Relaxed structures from a DFT study of a regular Al-O bond near the interface of Al2SiO5 on GaN(0001)

They can include metastable forms and reference structures, such as a clean host or a free molecule. Learned potentials proposed many of the starting structures, and made any amorphous part.

A reaction's end (Al30Ga75H6N75O76Si15), relaxed in r2SCAN:
277
Lattice="11.4785 0 0 -0.4415 11.47 0 0.5053 -0.5656 23.5528" pbc="T T T"
N 10.321 7.862 0.042
N 4.089 9.39 0.029
N 1.002 10.192 0.046
N 3.57 0.955 0.094
N 0.453 1.708 0.051
N 2.698 3.995 0.102
N 8.079 5.56 0.09
N 7.236 8.639 0.057
N 9.378 10.896 0.086
Ga 8.43 0.72 0.542
Ga 3.7 7.585 0.537
Ga 5.372 1.468 0.6
Ga 10.659 3.04 0.631
Ga 7.546 3.739 0.555
Ga 4.513 4.529 0.6
Ga 1.436 5.341 0.621
Ga 9.886 6.043 0.604
Ga 6.729 6.864 0.62
Ga 0.616 8.37 0.62
Ga 5.857 9.888 0.572
Ga 2.231 2.225 0.707
Ga 8.954 9.091 0.696
Ga 2.791 10.61 0.673
Ga -0.343 11.417 0.712
N 8.474 0.703 2.519
N 7.592 3.754 2.521
N 3.637 7.577 2.532
N 5.387 1.46 2.558
N 2.285 2.219 2.632
N 10.682 3.004 2.583
N 4.515 4.519 2.563
N 1.434 5.325 2.575
N 9.83 6.059 2.565
N 6.731 6.826 2.582
N 0.58 8.352 2.568
N 8.961 9.114 2.629
N 5.854 9.896 2.56
N 2.751 10.644 2.617
N -0.345 11.402 2.634
Ga 6.719 0.194 3.203
Ga 3.63 0.952 3.239
Ga 8.91 2.485 3.182
Ga 5.833 3.249 3.188
Ga 2.75 4.024 3.2
Ga 11.148 4.79 3.204
Ga 8.053 5.542 3.177
Ga 4.96 6.308 3.18
Ga 1.898 7.088 3.227
Ga 10.289 7.835 3.218
Ga 7.169 8.611 3.202
Ga 4.091 9.359 3.188
Ga 0.995 10.132 3.248
Ga 9.356 10.908 3.228
Ga 0.519 1.723 3.251
N 8.929 2.478 5.14
N 5.839 3.248 5.143
N 8.058 5.535 5.14
N 4.955 6.303 5.139
N 6.726 0.193 5.162
N 3.629 0.948 5.189
N 0.539 1.708 5.2
N 2.748 4.005 5.16
N 11.153 4.772 5.155
N 1.879 7.077 5.177
N 10.282 7.839 5.172
N 7.169 8.602 5.162
N 4.077 9.361 5.156
N 0.988 10.131 5.196
N 9.373 10.899 5.178
Ga 11.578 -0.078 5.836
Ga 8.493 0.7 5.797
Ga 5.397 1.469 5.788
Ga 2.309 2.227 5.82
Ga 10.692 2.993 5.787
Ga 7.606 3.751 5.772
Ga 4.514 4.525 5.78
Ga 1.438 5.287 5.795
Ga 9.828 6.049 5.771
Ga 6.719 6.809 5.766
Ga 3.651 7.579 5.801
Ga 0.564 8.35 5.83
Ga 8.937 9.105 5.793
Ga 5.837 9.871 5.794
Ga 2.759 10.627 5.825
N 8.508 0.692 7.749
N 5.388 1.471 7.735
N 10.705 2.984 7.739
N 7.61 3.74 7.727
N 4.507 4.518 7.734
N 1.442 5.281 7.747
N 9.842 6.044 7.72
N 6.712 6.798 7.719
N 3.652 7.567 7.749
N 11.575 -0.091 7.804
N 2.308 2.213 7.789
N 0.579 8.36 7.786
N 8.942 9.093 7.75
N 5.83 9.869 7.751
N 2.754 10.62 7.792
Ga 6.723 0.2 8.333
Ga 8.063 5.541 8.308
Ga 3.645 0.929 8.407
Ga 0.528 1.704 8.397
Ga 8.946 2.48 8.37
Ga 5.829 3.256 8.363
Ga 2.757 4.011 8.399
Ga 11.16 4.764 8.36
Ga 4.953 6.286 8.401
Ga 1.899 7.06 8.397
Ga 10.287 7.826 8.367
Ga 7.164 8.58 8.354
Ga 4.072 9.331 8.432
Ga 9.356 10.865 8.422
Ga 0.999 10.14 8.474
N 8.087 5.551 10.237
N 6.716 0.224 10.255
N 8.961 2.49 10.332
N 5.824 3.267 10.311
N 11.175 4.749 10.314
N 1.91 7.047 10.334
N 10.328 7.81 10.31
N 7.151 8.562 10.293
N 3.646 0.918 10.376
N 0.512 1.692 10.363
N 2.748 4.002 10.373
N 4.947 6.258 10.361
N 4.067 9.297 10.393
N 9.315 10.843 10.407
N 0.992 10.167 10.493
Ga 7.611 3.795 10.844
Ga 8.445 0.71 10.934
Ga 5.412 1.463 10.922
Ga 2.296 2.2 10.892
Ga 9.844 6.038 10.859
Ga 6.726 6.775 10.89
Ga 5.852 9.878 10.87
Ga 11.497 -0.071 11.033
Ga 10.708 3.001 10.986
Ga 4.51 4.508 11.045
Ga 1.437 5.295 10.965
Ga 0.603 8.319 10.955
Ga 8.915 9.004 11.002
Ga 3.652 7.515 11.123
Ga 2.824 10.602 11.12
H 8.989 8.57 12.468
O 5.985 10.325 12.582
O 7.594 3.824 12.693
O 9.805 5.666 12.705
O 6.832 6.386 12.675
O 8.346 1.071 12.801
O 5.465 1.806 12.786
O 2.256 2.05 12.762
O 1.043 8.192 12.766
O 11.1 0.356 12.877
O 11.12 3.143 12.904
O 4.167 4.157 12.915
O 1.179 5.453 12.869
O 3.594 7.047 12.907
O 3.295 10.566 12.901
Al 7.124 2.252 13.384
Al 0.623 1.746 13.523
Al 11.14 4.821 13.509
Al 8.2 5.422 13.5
Al 3.888 2.234 13.587
Al 9.514 0.157 13.819
Al 2.152 6.658 13.779
O 8.146 10.074 13.951
Si 6.461 10.07 14.058
Si 0.589 8.829 14.189
Al 6.356 7.04 14.276
Si 4.284 4.766 14.447
O 10.519 8.894 14.398
Si 2.883 10.836 14.417
O 1.359 10.213 14.482
O 8.137 7.021 14.599
O 5.955 8.65 14.614
O 3.515 0.942 14.747
Al 8.863 8.616 14.774
O 8.776 4.489 14.883
O 5.548 5.615 14.863
O 7.112 2.451 15.048
O 6.489 -0.275 15.107
O 4.144 3.242 15.119
O 2.915 5.448 15.102
O 1.174 7.535 15.087
O 0.821 1.627 15.185
O 11.2 5.249 15.294
O 9.719 0.755 15.381
O 3.573 10.266 15.845
Si 9.763 4.75 16.059
Al 0.154 6.739 16.449
O 8.675 9.196 16.352
Si 6.729 2.441 16.55
Al 3.805 2.235 16.628
Al 5.228 10.981 16.617
Al 1.131 0.898 16.657
O 5.42 1.446 16.836
O 10.033 3.357 16.893
Al 2.612 4.844 16.889
Al 9.528 1.249 16.957
O 1.535 3.465 16.991
O 9.713 6.08 17.023
O 0.797 10.625 16.95
O 2.768 0.984 17.346
O 6.568 3.852 17.267
O 1.54 6.166 17.441
O 11.197 8.15 17.371
Al 2.691 10.614 17.425
O 7.86 1.638 17.473
O 6.545 10.061 17.634
O 3.927 3.812 17.663
Si 8.159 9.677 17.746
Al 11.558 3.209 17.813
O 6.771 6.753 17.836
O 4.025 6.871 17.814
O 11.264 1.368 17.919
Si 0.409 9.418 17.99
O 9.401 -0.311 18.123
O 2.032 9.042 18.228
O 4.263 10.736 18.195
Al 8.484 6.772 18.256
Al 2.471 7.315 18.491
Al 5.46 4.026 18.601
Si 5.414 6.961 18.665
O 8.496 8.486 18.786
Al 5.55 10.149 19.238
O 11.213 10.131 19.238
Al 10.706 0.068 19.274
Al 7.443 1.674 19.251
O 11.199 4.047 19.273
O 8.817 5.386 19.42
O 5.306 8.369 19.541
O 6.084 2.689 19.636
O 5.337 5.524 19.581
O 7.19 0.004 19.71
O 8.941 2.59 19.661
Si 9.666 4.099 19.819
O 2.165 6.968 20.127
H 7.883 6.12 20.662
O 10.647 0.905 20.878
O 7.216 6.706 21.076
O 5.247 10.448 21.126
O 1.709 -0.317 21.292
O 1.362 2.653 21.312
O 2.448 4.803 21.34
O 11.48 5.972 21.327
O 9.468 7.756 21.302
O 2.974 9.163 21.338
O 7.463 1.53 21.446
O 4.496 2.435 21.449
O 10.031 3.761 21.411
O 0.405 8.602 21.444
O 7.996 10.08 21.368
Si 7.187 -0.357 21.481
Al 9.34 2.064 21.535
O 6.66 4.23 21.492
Al 5.774 5.753 21.507
Si 2.707 6.414 21.519
O 4.304 6.851 21.515
Si 6.106 2.731 21.569
Al 0.396 4.287 21.585
Al 4.648 8.752 21.613
Al 0.797 1.047 21.747
Al 7.868 8.305 21.686
Al 3.01 3.217 21.819
Si 10.895 7.375 21.819
H 6.214 8.45 21.826
Si 1.559 9.66 21.822
H 4.069 0.38 22.625
H 8.563 4.995 22.625
H 9.853 10.264 22.618
N 2.388 6.569 23.33
N 7.162 -0.331 23.371
N 9.424 1.927 23.429
N 6.272 2.647 23.457
N 11.706 4.214 23.519
N 5.518 5.718 23.504

A reaction's end (Al30Ga75H6N75O76Si15), relaxed in HSE06:
277
Lattice="11.4785 0 0 -0.4415 11.47 0 0.5053 -0.5656 23.5528" pbc="T T T"
N 4.933 6.269 0.002
N 3.552 0.921 0.05
N 0.434 1.662 0.077
N 2.661 3.96 0.103
N 8.037 5.545 0.105
N 10.246 7.844 0.086
N 7.199 8.587 0.129
N 0.956 10.136 0.066
N 9.349 10.864 0.112
Ga 8.426 0.718 0.517
Ga 5.35 1.488 0.515
Ga 7.541 3.721 0.56
Ga 4.472 4.503 0.598
Ga 1.384 5.296 0.638
Ga 9.841 5.999 0.628
Ga 3.601 7.527 0.554
Ga 5.809 9.835 0.6
Ga 2.779 10.555 0.614
Ga 2.209 2.19 0.704
Ga 10.653 3.005 0.654
Ga 6.654 6.801 0.668
Ga 0.553 8.327 0.673
Ga -0.366 11.381 0.739
Ga 8.912 9.079 0.765
N 8.445 0.684 2.499
N 5.371 1.441 2.495
N 7.573 3.733 2.528
N 3.591 7.557 2.549
N 2.266 2.189 2.627
N 10.664 2.977 2.602
N 4.484 4.492 2.567
N 1.402 5.292 2.591
N 9.8 6.035 2.585
N 6.694 6.799 2.615
N 0.536 8.329 2.605
N 5.819 9.878 2.557
N 2.73 10.614 2.573
N 8.924 9.096 2.672
N -0.371 11.377 2.654
Ga 6.691 0.186 3.188
Ga 3.619 0.922 3.209
Ga 8.887 2.463 3.186
Ga 5.809 3.224 3.174
Ga 2.724 3.993 3.204
Ga 11.12 4.763 3.223
Ga 8.024 5.516 3.198
Ga 4.916 6.28 3.19
Ga 1.859 7.058 3.244
Ga 7.13 8.587 3.224
Ga 4.052 9.335 3.193
Ga 9.326 10.897 3.244
Ga 0.503 1.7 3.261
Ga 10.252 7.81 3.25
Ga 0.978 10.113 3.251
N 6.704 0.181 5.147
N 8.908 2.46 5.142
N 5.818 3.228 5.132
N 4.928 6.286 5.145
N 3.615 0.929 5.165
N 0.521 1.693 5.205
N 2.727 3.986 5.161
N 11.128 4.756 5.168
N 8.033 5.52 5.153
N 1.853 7.06 5.188
N 10.253 7.826 5.193
N 7.139 8.591 5.174
N 4.053 9.349 5.154
N 0.971 10.12 5.196
N 9.348 10.889 5.187
Ga 11.557 -0.091 5.84
Ga 8.468 0.688 5.806
Ga 5.376 1.454 5.785
Ga 2.295 2.207 5.817
Ga 10.672 2.975 5.794
Ga 7.582 3.733 5.774
Ga 4.494 4.505 5.779
Ga 1.417 5.268 5.799
Ga 9.804 6.033 5.785
Ga 6.693 6.795 5.774
Ga 3.628 7.566 5.803
Ga 0.542 8.34 5.835
Ga 8.909 9.097 5.805
Ga 5.811 9.865 5.797
Ga 2.739 10.618 5.827
N 5.373 1.464 7.73
N 10.688 2.976 7.741
N 7.592 3.731 7.726
N 4.495 4.508 7.73
N 1.428 5.271 7.745
N 9.824 6.038 7.726
N 6.696 6.794 7.723
N 3.638 7.563 7.746
N 5.813 9.869 7.749
N 11.554 -0.096 7.804
N 8.49 0.686 7.754
N 2.296 2.202 7.784
N 0.561 8.358 7.785
N 8.921 9.092 7.758
N 2.738 10.617 7.789
Ga 6.706 0.198 8.344
Ga 8.044 5.532 8.309
Ga 3.634 0.924 8.412
Ga 0.515 1.698 8.396
Ga 8.929 2.475 8.378
Ga 5.815 3.247 8.368
Ga 2.745 4.002 8.393
Ga 11.145 4.757 8.358
Ga 4.937 6.279 8.399
Ga 1.883 7.055 8.385
Ga 10.269 7.823 8.366
Ga 7.142 8.579 8.359
Ga 4.056 9.328 8.431
Ga 9.339 10.863 8.436
Ga 0.982 10.14 8.473
N 8.076 5.548 10.233
N 6.708 0.231 10.262
N 8.951 2.493 10.335
N 5.816 3.267 10.314
N 11.166 4.753 10.306
N 1.9 7.05 10.313
N 10.315 7.814 10.303
N 7.13 8.569 10.296
N 3.641 0.921 10.378
N 0.504 1.694 10.359
N 2.74 4.003 10.362
N 4.94 6.256 10.354
N 4.058 9.3 10.384
N 9.303 10.847 10.424
N 0.976 10.177 10.482
Ga 9.833 6.04 10.849
Ga 5.406 1.468 10.943
Ga 2.289 2.204 10.89
Ga 7.601 3.796 10.856
Ga 1.431 5.3 10.948
Ga 6.718 6.775 10.883
Ga 0.594 8.325 10.934
Ga 5.836 9.887 10.884
Ga 11.486 -0.06 11.047
Ga 8.433 0.718 10.955
Ga 10.703 3.006 10.981
Ga 4.499 4.508 11.041
Ga 8.899 9.002 11.002
Ga 3.639 7.517 11.106
Ga 2.81 10.603 11.113
H 8.947 8.492 12.455
O 5.953 10.373 12.59
O 7.583 3.842 12.705
O 9.807 5.67 12.691
O 6.857 6.403 12.666
O 1.059 8.216 12.724
O 8.346 1.117 12.812
O 5.467 1.833 12.803
O 2.253 2.086 12.754
O 1.19 5.466 12.844
O 11.102 0.397 12.892
O 11.126 3.165 12.884
O 4.17 4.171 12.914
O 3.598 7.058 12.883
O 3.285 10.55 12.885
Al 7.122 2.28 13.421
Al 0.632 1.785 13.527
Al 11.154 4.84 13.483
Al 8.212 5.435 13.501
Al 3.881 2.256 13.598
Al 2.178 6.645 13.772
Al 9.515 0.223 13.851
O 8.166 10.125 13.857
Si 6.486 10.105 14.044
Si 0.605 8.827 14.149
Al 6.378 7.059 14.256
O 10.533 8.892 14.334
Si 4.3 4.783 14.442
Si 2.89 10.841 14.4
O 1.378 10.197 14.48
O 8.154 7.047 14.593
O 6.001 8.673 14.582
O 3.484 0.943 14.704
Al 8.872 8.657 14.693
O 5.571 5.633 14.839
O 8.79 4.501 14.882
O 1.179 7.532 15.036
O 6.549 -0.269 15.133
O 7.159 2.442 15.092
O 4.158 3.263 15.124
O 2.955 5.491 15.09
O 0.819 1.716 15.193
O 11.221 5.259 15.253
O 9.714 0.827 15.414
O 3.615 10.311 15.833
Si 9.806 4.771 16.028
O 8.652 9.388 16.208
Al 0.144 6.782 16.408
Al 1.176 0.952 16.636
Si 6.756 2.452 16.594
Al 5.264 11.062 16.631
Al 3.804 2.34 16.687
O 5.419 1.49 16.833
O 10.108 3.404 16.897
O 0.862 10.689 16.914
Al 9.546 1.368 16.987
O 1.677 3.563 17.01
Al 2.753 5.012 16.969
O 9.745 6.125 16.956
O 2.805 1.034 17.344
O 6.613 3.888 17.262
O 11.219 8.249 17.255
O 1.483 6.222 17.418
Al 2.735 10.669 17.399
O 7.847 1.634 17.553
O 4.003 3.827 17.714
O 3.899 6.536 17.667
Si 8.25 9.737 17.664
O 6.612 10.112 17.702
Al 11.676 3.292 17.793
O 6.729 6.829 17.841
O 11.338 1.433 17.91
Si 0.453 9.471 17.924
O 9.442 -0.263 18.147
Al 8.483 6.736 18.195
O 2.072 9.071 18.165
O 4.309 10.778 18.197
Si 5.287 6.849 18.537
Al 2.468 7.343 18.452
Al 5.527 4.035 18.612
O 8.696 8.469 18.573
Al 10.785 0.148 19.237
O 4.812 8.25 19.245
Al 5.523 9.977 19.192
O 11.281 10.196 19.181
O 11.295 4.112 19.274
O 8.832 5.338 19.28
Al 7.533 1.703 19.414
O 9.131 2.567 19.526
O 5.338 5.542 19.564
H 7.242 8.994 19.602
O 6.168 2.767 19.654
Si 9.722 4.111 19.726
H 6.653 8.614 19.859
O 7.168 0.023 19.98
O 2.053 6.957 20.043
O 10.664 0.896 20.894
O 5.333 10.006 21.081
O 1.711 -0.372 21.33
O 1.383 2.568 21.33
O 2.287 4.729 21.325
O 9.343 7.306 21.336
O 7.617 1.945 21.372
O 4.571 2.626 21.429
O 10.063 3.837 21.353
O 6.318 7.471 21.411
O 2.878 9.031 21.402
Al 9.399 2.139 21.538
Si 6.204 2.916 21.531
O 6.658 4.46 21.51
Al 5.621 5.851 21.542
O 0.267 6.047 21.491
Si 2.373 6.36 21.499
O 4.014 6.676 21.526
O 0.182 8.66 21.481
O 8.038 9.823 21.471
Si 6.743 10.772 21.508
Al 0.424 4.239 21.57
Al 4.551 8.442 21.578
Al 0.797 0.992 21.775
Al 3.01 3.21 21.812
Al 7.893 8.107 21.823
Si 1.474 9.593 21.846
Si 10.836 7.323 21.884
H 4.007 0.355 22.584
H 8.502 4.992 22.64
H 9.85 10.213 22.649
N 7.139 -0.353 23.282
N 9.435 1.921 23.439
N 6.28 2.682 23.436
N 2.281 6.523 23.385
N 11.66 4.172 23.525
N 4.594 8.737 23.526

A reaction's end (Al30Ga75H6N75O76Si15), relaxed in HSE06:
277
Lattice="11.4785 0 0 -0.4415 11.47 0 0.5053 -0.5656 23.5528" pbc="T T T"
N 10.249 7.87 -0.001
N 0.935 10.215 0.036
N 3.513 0.972 0.141
N 0.415 1.768 0.054
N 2.652 4.004 0.121
N 8.004 5.583 0.088
N 4.023 9.418 0.115
N 9.334 10.933 0.11
Ga 6.653 6.913 0.534
Ga 8.372 0.737 0.57
Ga 5.322 1.484 0.638
Ga 7.491 3.757 0.565
Ga 4.476 4.545 0.614
Ga 1.373 5.336 0.599
Ga 9.796 6.074 0.624
Ga 3.658 7.577 0.591
Ga 0.559 8.373 0.565
Ga 8.852 9.121 0.618
Ga 5.821 9.936 0.608
Ga 0.041 -0.008 0.708
Ga 2.185 2.257 0.737
Ga 10.589 3.049 0.664
Ga 2.702 10.655 0.729
N 8.425 0.726 2.541
N 7.549 3.773 2.531
N 6.684 6.859 2.534
N 0.534 8.366 2.526
N 11.532 -0.043 2.63
N 5.342 1.475 2.59
N 10.635 3.021 2.602
N 4.474 4.536 2.577
N 1.382 5.343 2.555
N 9.779 6.081 2.568
N 3.587 7.595 2.553
N 8.899 9.129 2.571
N 5.811 9.912 2.575
N 2.698 10.665 2.647
N 2.239 2.241 2.656
Ga 6.677 0.213 3.227
Ga 8.862 2.506 3.202
Ga 5.792 3.267 3.204
Ga 2.707 4.049 3.207
Ga 11.1 4.811 3.206
Ga 7.994 5.571 3.166
Ga 4.929 6.326 3.178
Ga 1.841 7.103 3.223
Ga 10.235 7.865 3.19
Ga 7.127 8.622 3.201
Ga 4.047 9.378 3.206
Ga 0.938 10.143 3.248
Ga 9.308 10.918 3.212
Ga 3.585 0.977 3.267
Ga 0.475 1.741 3.27
N 8.021 5.557 5.131
N 4.927 6.323 5.136
N 10.247 7.864 5.148
N 6.694 0.209 5.178
N 3.597 0.967 5.208
N 0.506 1.726 5.211
N 8.896 2.496 5.153
N 5.808 3.266 5.155
N 2.715 4.027 5.163
N 11.12 4.792 5.152
N 1.843 7.095 5.169
N 7.138 8.62 5.158
N 4.045 9.38 5.164
N 0.952 10.147 5.192
N 9.34 10.912 5.165
Ga 11.543 -0.062 5.839
Ga 8.466 0.714 5.805
Ga 5.367 1.487 5.805
Ga 2.277 2.249 5.832
Ga 10.661 3.013 5.795
Ga 7.575 3.773 5.779
Ga 4.484 4.545 5.785
Ga 1.405 5.306 5.797
Ga 9.794 6.073 5.76
Ga 6.689 6.829 5.771
Ga 3.62 7.595 5.8
Ga 0.528 8.368 5.825
Ga 8.906 9.124 5.792
Ga 5.807 9.886 5.804
Ga 2.724 10.644 5.834
N 5.372 1.488 7.747
N 10.687 3.002 7.741
N 7.593 3.758 7.73
N 4.488 4.536 7.737
N 1.424 5.297 7.743
N 9.824 6.064 7.707
N 6.695 6.816 7.718
N 3.635 7.585 7.746
N 8.922 9.112 7.748
N 11.555 -0.072 7.804
N 8.492 0.706 7.755
N 2.291 2.232 7.795
N 0.56 8.38 7.776
N 5.811 9.885 7.756
N 2.735 10.638 7.795
Ga 6.707 0.215 8.344
Ga 8.048 5.559 8.307
Ga 3.628 0.947 8.418
Ga 0.513 1.722 8.404
Ga 8.931 2.497 8.377
Ga 5.813 3.275 8.37
Ga 2.74 4.028 8.406
Ga 11.142 4.782 8.358
Ga 4.937 6.304 8.406
Ga 1.881 7.078 8.388
Ga 10.271 7.844 8.361
Ga 7.144 8.597 8.359
Ga 4.052 9.348 8.441
Ga 9.342 10.881 8.432
Ga 0.981 10.16 8.475
N 8.086 5.566 10.231
N 6.714 0.238 10.265
N 8.961 2.505 10.336
N 5.822 3.285 10.316
N 11.172 4.763 10.307
N 1.904 7.062 10.316
N 10.327 7.827 10.297
N 7.138 8.578 10.293
N 3.644 0.938 10.383
N 0.512 1.711 10.366
N 2.741 4.017 10.376
N 4.947 6.273 10.361
N 4.058 9.314 10.4
N 9.316 10.857 10.419
N 0.987 10.192 10.483
Ga 7.61 3.812 10.847
Ga 9.845 6.055 10.85
Ga 8.445 0.726 10.941
Ga 5.412 1.482 10.93
Ga 2.294 2.217 10.911
Ga 6.727 6.788 10.894
Ga 0.603 8.341 10.943
Ga 5.844 9.894 10.886
Ga 11.5 -0.048 11.044
Ga 10.712 3.018 10.998
Ga 1.431 5.316 10.96
Ga 8.909 9.011 10.995
Ga 4.503 4.523 11.051
Ga 3.641 7.526 11.119
Ga 2.816 10.622 11.133
H 8.964 8.502 12.446
O 5.978 10.332 12.602
O 7.61 3.836 12.695
O 9.832 5.676 12.686
O 6.881 6.398 12.675
O 1.103 8.247 12.721
O 8.369 1.089 12.805
O 5.493 1.818 12.794
O 2.277 2.055 12.781
O 11.132 0.385 12.891
O 11.154 3.156 12.909
O 4.186 4.159 12.916
O 1.19 5.469 12.856
O 3.611 7.038 12.891
O 3.296 10.634 12.912
Al 7.151 2.267 13.393
Al 11.157 4.836 13.512
Al 8.244 5.425 13.497
Al 0.651 1.767 13.567
Al 3.914 2.233 13.597
Al 9.542 0.173 13.821
Al 2.213 6.602 13.8
O 8.19 10.08 13.882
Si 6.511 10.067 14.055
Si 0.648 8.821 14.158
Al 6.41 7.034 14.278
O 10.572 8.877 14.311
Si 2.92 10.846 14.448
Si 4.325 4.755 14.453
O 1.413 10.192 14.519
O 8.188 7.02 14.603
O 6.016 8.643 14.605
Al 8.925 8.624 14.717
O 3.544 0.957 14.786
O 8.884 4.477 14.842
O 5.593 5.61 14.847
O 1.223 7.517 15.041
O 6.58 -0.306 15.143
O 7.184 2.457 15.059
O 4.23 3.231 15.112
O 2.962 5.428 15.1
O 0.886 1.67 15.233
O 11.264 5.257 15.291
O 9.781 0.763 15.379
O 3.645 10.277 15.858
Si 9.844 4.732 16.045
O 8.769 9.32 16.25
Al 0.232 6.752 16.441
Al 3.896 2.195 16.604
Si 6.805 2.382 16.558
Al 1.227 0.919 16.694
Al 5.328 10.931 16.659
O 5.501 1.396 16.831
O 10.087 3.357 16.905
Al 9.597 1.179 16.976
Al 2.757 4.935 17.024
O 9.753 6.045 17.015
O 0.919 10.65 16.982
O 1.588 3.578 17.128
O 6.665 3.759 17.344
O 11.248 8.213 17.259
O 2.861 0.988 17.386
O 7.912 1.535 17.474
O 1.54 6.219 17.494
Al 2.806 10.613 17.469
O 3.938 6.386 17.64
O 6.66 9.97 17.642
O 4.01 3.688 17.674
O 6.764 6.704 17.695
Si 8.278 9.623 17.696
O 11.322 1.364 17.938
Al 11.591 3.239 17.858
Si 0.496 9.411 17.959
O 9.477 -0.356 18.166
Al 8.469 6.67 18.166
O 2.108 9.004 18.227
O 4.396 10.677 18.227
Si 5.355 6.761 18.444
Al 2.618 7.3 18.519
Al 5.496 3.903 18.63
O 8.666 8.363 18.617
O 4.854 8.177 19.051
Al 7.392 1.545 19.23
Al 5.682 9.832 19.227
O 11.299 10.121 19.218
Al 10.798 0.066 19.289
O 11.093 3.963 19.357
O 8.696 5.308 19.366
O 5.399 5.468 19.507
O 8.855 2.504 19.677
O 6.051 2.566 19.683
O 7.134 -0.092 19.782
Si 9.524 4.025 19.783
O 2.265 6.813 20.146
H 6.861 8.811 20.122
H 7.702 6.14 20.724
O 10.687 1.003 20.864
O 7.076 6.688 21.225
O 9.438 7.653 21.203
O 5.367 10.193 21.233
O 1.592 -0.236 21.317
O 11.515 5.943 21.326
O 2.842 9.297 21.284
O 1.396 2.897 21.357
O 9.826 3.767 21.421
O 3.532 4.894 21.367
Al 7.879 8.377 21.432
O 0.34 8.607 21.432
Si 7.215 -0.386 21.515
O 7.425 1.47 21.504
Al 9.26 2.015 21.543
O 4.471 2.221 21.525
O 6.521 4.175 21.491
Al 5.593 5.679 21.473
Si 2.937 6.412 21.523
O 4.431 7.153 21.519
O 8.144 10.211 21.523
Si 6.057 2.65 21.582
Al 11.573 4.248 21.631
Al 0.805 1.209 21.752
Al 3.132 3.272 21.835
Si 10.865 7.344 21.777
Al 4.391 8.895 21.826
Si 1.425 9.731 21.817
H 8.502 4.999 22.625
H 9.758 10.354 22.644
H 4.016 0.448 22.675
N 2.381 6.547 23.265
N 7.103 -0.315 23.415
N 9.373 1.935 23.444
N 6.23 2.648 23.488
N 11.604 4.231 23.537
N 5.434 5.728 23.511
N 7.621 8.138 23.456
